Simulation summary

| compound | symmetry | case | functional | remark | gallium-69 contact hyperfine constant [MHz] | ⁶⁹Ga anisotropic hyperfine parameter b (A∥ = a + 2b) [MHz] |
|---|---|---|---|---|---|---|
| hexagonal gallium(III) nitride | - | boron on the gallium site, charge +1, spin 1/2, about C3v symmetry, nucleus: Ga with 4 N at 1.93 to 1.94 Å, 1.93 Å from the atom with the most spin, mean of 3 alike | PBEsol on HSE06 geometries | the isotropic part lacks core polarization | -76.8 | -1.45 |
| β-gallium(III) oxide | C2/m, #12 | complex of carbon on the oxygen site and carbon on the oxygen site, charge -1, spin 1/2, on the O site with 3 Ga at a mean 1.87 Å and the O site with 3 Ga at a mean 1.87 Å, about C2h symmetry, nucleus: Ga with 5 O at 1.96 to 2.25 Å and 1 C at 1.99 Å, 1.99 Å from the atom with the most spin, mean of 2 alike | PBEsol on HSE06 geometries | the isotropic part lacks core polarization | -79.5 | 1.40 |